According to HSE06, the (N_O + N_O) complex in cubic yttrium sesquioxide (charge -1, spin 1/2, about C2 symmetry, nucleus: Y with 2 N at 2.25 to 2.26 Å and 4 O at 2.30 to 2.35 Å, 2.25 Å from the atom with the most spin) (remark: this charge is never the stable one; the isotropic part lacks core polarization) has an isotropic ⁸⁹Y hyperfine coupling a of 12.9 MHz and an axial ⁸⁹Y hyperfine coupling b (A∥ = a + 2b) of 0.17 MHz.